Li4MgGe [#191] | r²SCAN | shear modulus: 31 GPa | E: 70 GPa
Fe2Ni9Cu [#123] | r²SCAN | shear modulus: 99 GPa | E: 256 GPa
Cs3BAs2 [#15] | r2SCAN+rVV10 | shear modulus: 7 GPa | E: 18 GPa
Co2AlSi [Fm-3m] | r²SCAN | shear modulus: 123 GPa | E: 310 GPa
MnGa3 [P42/mnm] | r²SCAN | shear modulus: 58 GPa | E: 140 GPa
AgMg2AlSe4 [#31] | r2SCAN+rVV10 | shear modulus: 17 GPa | E: 46 GPa
arsenopyrite-type RuSbTe [#14] | r2SCAN+rVV10 | shear modulus: 83 GPa | E: 203 GPa
Ti5Tc4Cu [#123] | r²SCAN | shear modulus: 64 GPa | E: 172 GPa
BaMg2N2 [#164] | r2SCAN+rVV10 | shear modulus: 64 GPa | E: 157 GPa
Zr3NiO [#63] | r²SCAN | shear modulus: 76 GPa | E: 196 GPa
P4O3S6 [#11] | r2SCAN+D4 | shear modulus: 7 GPa | E: 18 GPa
ZrNi3P2 [#12] | r²SCAN | shear modulus: 86 GPa | E: 225 GPa